r2SCAN+rVV10 predicts that SiMe3(NMe2) adsorbed on TiN(111), with a full layer of O in the places of the next N (molecular adsorption, coverage 1.08 nm⁻²) (remark: an idealized termination; a bond of the surface opens) has a net Bader charge on the adsorbate of 0.20 e and a work function change on adsorption of -2.61 eV. harmonic transition-state theory on r2SCAN+rVV10//rev-vdW-DF2 gives the step WF6* + Si* → WF5* + SiF* on the Si-terminated (112) facet of the tetragonal phase of WSi2 (remark: the same calculation in rev-vdW-DF2 missed its lab check on barriers; the surface itself rearranges; DFT didn't follow the whole path) a log10 of the backward rate constant in s⁻¹ (300 °C, per site at unit coverages) of -4.3.